DFT results

At the PBEsol+DMFT level, monoclinic HfNb2MoC4 in C2/m shows a largest local d moment surviving at long times in the paramagnet of 0.120 Bohr magnetons, a highest instantaneous on-site magnetic moment of the d electrons of 1.741 Bohr magnetons and an effective mass enhancement of 1.073.
According to HSE, As substituting for P (site 3 of 4) in PtSi4P4 in P1 (6.25% As) (remark: doubtful: the cell isn't fully relaxed) has a calculated largest energy gap near the Fermi level of 0.396 eV and a calculated HOMO-LUMO energy gap ΔE_HL of 0.396 eV.
At the rMS-RPBEl level, tetragonal ScTiCo2(1 1 0) surface in P4/mmm (film 6.3 angstroms in thickness) (remark: doubtful) shows a near-Fermi-level density of states (DOS, window half-width ≈ 0.2 eV) of 0.852 states/eV per atom, a spin polarization near the Fermi level of -22.48 % and a max. atomic spin moment m_s of 1.146 Bohr magnetons.
At the MACE-MPA-0 (machine-learned potential) level, Sc at the Pt position in pyrite platinum dinitride (1/8 substitution) shows an energy of substitution of -3.64 eV.
At the MS1 level, epsilon-Fe5Al8 shows a near-Fermi-level density of states (DOS, window half-width ≈ 0.4 eV) of 0.355 states/eV per atom, a spin polarization near the Fermi level of -35.65 % and a max. atomic spin moment m_s of 2.039 Bohr magnetons.
According to DFT-LDA, Re substituting for Si (site 1 of 2) in SiO2 in Ibam (1 in 12) has a total magnetic moment per cell of 1 Bohr magnetons and a max. atomic spin moment m_s of 0.725 Bohr magnetons.
According to PET-OMat-S (machine-learned potential), orthorhombic Ba5Sr3Ca2Zn2 in Imm2 has a mean atomic volume of 47.9 Å³/atom.
According to GGA-PBEsol, Pb at the In position in tetragonal Au6In in P4/mmm (1/4 substitution) has an energy of substitution of 0.94 eV.
According to r2SCAN+D3(BJ)-ATM, monoclinic Ba2RuO2Se2(0 1 0) surface in C2/m (film 6.0 angstroms in thickness) has a max. atomic spin moment m_s of 1.316 Bohr magnetons.
At the PET-OMAD-S (machine-learned potential) level, a neutral vacancy on the C sublattice (next to 4 Nb and 2 Ta) in tetragonal TiNb2TaC4 in P4/mmm (32-atom supercell, referenced to the pure elements) shows an E_f of 0.36 eV.
At the LAK level, a neutral In-on-Au antisite in AuInSn in F-43m (24-atom cell) (remark: doubtful) shows a near-Fermi-level density of states (DOS, window half-width ≈ 0.4 eV) of 0.322 states/eV per atom.
According to BEEF-vdW, CaPtGa2 in Cmcm (remark: doubtful: it includes the strain energy of another functional's geometry) has a formation enthalpy of -0.73 eV per atom.
According to GGA-PBEsol, the (101) surface of Ti4Pt5Zn in P4/mmm (11.1 Å film) has a near-Fermi-level density of states (DOS, window half-width ≈ 0.2 eV) of 0.869 states/eV per atom.
According to HISS, orthorhombic MnB4 (manganese tetraboride) in Pnnm has a near-Fermi-level density of states (DOS, window half-width ≈ 0.4 eV) of 0.053 states/eV per atom, a spin polarization near the Fermi level of -15.05 % and a max. atomic spin moment m_s of 0.792 Bohr magnetons.
According to GGA-PBEsol, orthorhombic Ni3Sn2Sb(1 0 0) surface in Cmcm (film 11.8 angstroms in thickness) has a γ_surf of 1.42 J/m2.
At the r²SCAN level, NaRaIrH6 in F-43m shows a mean atomic volume of 14.1 Å³/atom.
At the OFR2 level, Ir substituting for Si (site 1 of 3) in HP2-SiS2 in P21/c (1 in 12) (remark: doubtful: it includes the strain energy of another functional's geometry) shows an energy of substitution of 3.07 eV.
According to GGA-PBEsol, the (10-10) surface of BaRuV2O8 in P-3m1 (14.3 Å film) has a γ_surf of 1.33 J/m2.
According to DFT-LDA, CoIn2 in I4/mcm (remark: doubtful: it includes the strain energy of another functional's geometry) has a formation enthalpy of -0.07 eV per atom.
At the r²SCAN level, Co substituting for Zr in c-Zr3N4 in I-43d (1 in 12) (remark: doubtful) shows a calculated largest energy gap near the Fermi level of 0.319 eV. In the lab, undoped Zr3N4 (cubic (c-Zr3N4), I-43d) shows a band gap of 1.6 eV.
According to HSE, tetragonal Ti3Ru2(1 1 0) surface in P4/mmm (film 4.3 angstroms in thickness) (remark: doubtful: it includes the strain energy of another functional's geometry) has a γ_surf of 2.46 J/m2.
According to HSE, tetragonal YScZr6Cu4 in I4mm has a calculated band gap of 0.00 eV.
At the r²SCAN level, LaNpAu4Ge4 in Cmmm shows a near-Fermi-level density of states (DOS, window half-width ≈ 0.4 eV) of 0.859 states/eV per atom and a maximum zone-centre vibrational frequency of the computational cell of 276.7 cm^-1.
At the HSE level, Y at the Ta position in orthorhombic lanthanum orthotantalate (1/4 substitution) (remark: doubtful) shows an energy of substitution of 3.18 eV.